First-principles data

| Formula | Symmetry | Theory | Remark | E_mix (ref. Zn7Se6Te and Zn7S6Te, both Imm2) [meV/atom] |
|---|---|---|---|---|
| monoclinic Zn7Se4S2Te | Cm | PBEsol+D3(BJ) | doubtful: it includes the strain energy of another functional's geometry | 1.639 |